formula & space group & system & functional & result \\
\hline
monoclinic Bi₂OsO₆ & #15 & - & r2SCAN & ρ_calc 9.96 g/cm3; decomposition energy (negative if stable) -17 meV atom⁻¹; cohesive energy per atom 4.54 eV per atom; total density of states (TDOS) at EF 0.23 per eV per atom \\
cubic Al₅Se₈ & #216 & - & r2SCAN+rVV10 & ρ_calc 4.53 g/cm3; decomposition energy (negative if stable) 68 meV atom⁻¹; cohesive energy per atom 3.99 eV per atom; total density of states (TDOS) at EF 0.59 per eV per atom \\
cubic Nb₃W & #225 & (211) facet & r2SCAN & workfunction 3.82 eV \\
rhombohedral InAsTe₂ & #160 & - & r2SCAN+rVV10 & bulk elastic modulus 28 GPa \\